{"formula": "ordered Sn0.2Ge0.8S0.2Te0.8(010) slab", "sg": "Cm, no. 8", "case": "4.2 Å film", "xc": "WC", "VBM depth below vacuum [eV]": 4.79}
{"formula": "Pd", "sg": "Fm-3m", "xc": "GGA-PBE", "Drude plasma energy ħω_p averaged over directions [eV]": 7.035, "orientation-averaged ρλ product [10⁻¹⁶ Ω m²]": 4.336, "experiment": "plasma energy = 5.5 eV"}
{"formula": "tetragonal scheelite BiVO4(001) slab", "sg": "I4_1/a, no. 88", "case": "11.6 Å film", "xc": "GGA-PBE", "remark": "doubtful: it includes the strain energy of another functional's geometry", "surface energy γ [J/m^2]": 0.43}
{"formula": "HfCoNiSi2(100) slab", "sg": "I-4m2, no. 119", "case": "7.4 Å film", "xc": "RPBE", "remark": "doubtful: it includes the strain energy of another functional's geometry", "surface energy γ [J/m^2]": 2.32}